Computed values

## surface obtained by adding 13.5 F atoms per nm² to pristine Si(100) with tilted dimers in p(2×2) order, one impact of a neutral 50 eV Ar atom, incident at 75° from the normal, on a line that passes 1.42 Å from F 0.9 Å above the top and 1.69 Å from F 0.3 Å above the top, slab at 0 K, depths below the host's highest atom, negative above it
r²SCAN molecular dynamics results
remark: one trajectory, not a mean
distance of the incident particle from the nearest target atom 149.1 fs into the simulation: 3.44 Å